| Crystal | Functional | Remark | Result |
|---|---|---|---|
| single Au atom adsorbed on Cu(100) | transition-state theory on r2SCAN+rVV10 | this method missed its lab check on barriers | adatom hop rate per path along the easy diffusion direction at 25 °C 140 s⁻¹; adatom hop rate per path along the easy diffusion direction at 100 °C 15000 s⁻¹; adatom hop rate per path along the easy diffusion direction at 250 °C 3.2e+06 s⁻¹; adatom hop rate per path along the easy diffusion direction at 400 °C 6.3e+07 s⁻¹ |
| single W adatom on the Ru(0001) surface whose outermost layer is one-quarter Ta | transition-state theory on PBEsol with r2SCAN+rVV10's prefactor | not checked against measurements; the added element's arrangement is assumed | adatom hop rate per path along the easy diffusion direction at 25 °C 5.3e-17 s⁻¹; adatom hop rate per path along the easy diffusion direction at 100 °C 3.1e-11 s⁻¹; adatom hop rate per path along the easy diffusion direction at 250 °C 0.00012 s⁻¹; adatom hop rate per path along the easy diffusion direction at 400 °C 0.54 s⁻¹ |
| a single Mn adatom on bare β-Mo2N(001) | transition-state theory on r2SCAN+rVV10 with rev-vdW-DF2's prefactor | this method missed its lab check on barriers; the slab's magnetism may be an artefact | adatom hop rate per path along the easy diffusion direction at 25 °C 83000 s⁻¹; adatom hop rate per path along the easy diffusion direction at 100 °C 2.8e+06 s⁻¹; adatom hop rate per path along the easy diffusion direction at 250 °C 1.5e+08 s⁻¹; adatom hop rate per path along the easy diffusion direction at 400 °C 1.4e+09 s⁻¹ |
| isolated copper adatom on the (111) surface of rhodium subjected to 3% tensile biaxial strain | transition-state theory on PBEsol | not checked against measurements | adatom hop rate per path along the easy diffusion direction at 25 °C 1.8e+10 s⁻¹; adatom hop rate per path along the easy diffusion direction at 100 °C 4.6e+10 s⁻¹ |
| single Fe atom adsorbed on Mo(110) | transition-state theory on PBEsol with r2SCAN+rVV10's prefactor | the same calculation in r2SCAN+rVV10 missed its lab check on barriers | adatom hop rate per path along the easy diffusion direction at 25 °C 28000 s⁻¹; adatom hop rate per path along the easy diffusion direction at 100 °C 1.1e+06 s⁻¹; adatom hop rate per path along the easy diffusion direction at 250 °C 6.5e+07 s⁻¹; adatom hop rate per path along the easy diffusion direction at 400 °C 6.3e+08 s⁻¹ |
| a single Ni adatom on Si(100)-(2×1), with one H on each dimer atom | transition-state theory on PBEsol with r2SCAN+rVV10's prefactor | the same calculation in r2SCAN+rVV10 missed its lab check on barriers; the adatom is metastable, as it's lower once it enters or rearranges the surface; it lies within the top layers, so is no ordinary adatom | adatom hop rate per path along the easy diffusion direction at 25 °C 8.6e-12 s⁻¹; adatom hop rate per path along the easy diffusion direction at 100 °C 6.3e-07 s⁻¹; adatom hop rate per path along the easy diffusion direction at 250 °C 0.22 s⁻¹; adatom hop rate per path along the easy diffusion direction at 400 °C 260 s⁻¹ |
| one adsorbed Mo atom on a (110)-oriented Ta substrate compressed by 3% along both in-plane directions | transition-state theory on PBEsol with r2SCAN+rVV10's prefactor | not checked against measurements | adatom hop rate per path along the easy diffusion direction at 25 °C 430 s⁻¹; adatom hop rate per path along the easy diffusion direction at 100 °C 40000 s⁻¹; adatom hop rate per path along the easy diffusion direction at 250 °C 7.2e+06 s⁻¹; adatom hop rate per path along the easy diffusion direction at 400 °C 1.3e+08 s⁻¹ |
| single Co adatom on the Co(0001) surface | transition-state theory on r2SCAN+rVV10 with RPBE's prefactor | this method missed its lab check on barriers; only a scale, as the barrier is under 3 kT | adatom hop rate per path along the easy diffusion direction at 25 °C 1.9e+11 s⁻¹; adatom hop rate per path along the easy diffusion direction at 100 °C 3.2e+11 s⁻¹; adatom hop rate per path along the easy diffusion direction at 250 °C 5.8e+11 s⁻¹; adatom hop rate per path along the easy diffusion direction at 400 °C 8.1e+11 s⁻¹ |